We ran PET-OMat-S (machine-learned potential) on tetragonal WSO6 in No. 99 (remark: doubtful: it relaxed to a cell whose proportions differ from the given one's by over 8%) and found that its single-crystal elastic constant C11 is 386.0 GPa, its single-crystal elastic constant C12 is 145.8 GPa, its single-crystal elastic constant C13 is 49.53 GPa, its single-crystal elastic constant C33 is 91.20 GPa and its single-crystal elastic constant C44 is 41.51 GPa. When trigonal MgGeN2 in No. 156 is calculated with PBEsol, the average volume per atom is 12.0 Å^3/atom. When tetragonal ordered Sc0.8In0.2N in No. 87 (-1% biaxial strain in the (001) plane) is calculated with HSE06, the theoretical electronic band gap is 1.97 eV. We ran rev-vdW-DF2 on tetragonal ZnGeO2 in No. 129 and found that its me* is 0.51 m₀. When GeSiO4 in P63 (-2% biaxial strain in the (0001) plane) is calculated with HSE06@PBE, the theoretical lowest direct bandgap is 6.251 eV. We ran PBE on trigonal ordered BaHf0.5Ti0.5Se3 in No. 164 (+3% uniaxial strain along [0001]) and found that its N(E) within ~0.2 eV of EF is 0.249 states/eV per atom. When Sn4S7Se in P3m1 is calculated with rev-vdW-DF2, the hole conductivity effective mass (directional harmonic mean) is 0.533 m₀. We ran LDA on tetragonal Na2HfVO4 in No. 123 and found that its N(E) within ~0.2 eV of EF is 0.332 states/eV per atom, its spin polarization near the Fermi level is 53.43 % and its maximum local spin moment is 1.738 μ_B.